DFT results

We ran rev-vdW-DF2 on loss of a C atom from COH* to the W(110) surface, leaving OH* + C* (remark: not checked against measurements) and found that its ΔE_r (each adsorbed species calculated separately) is -1.26 eV.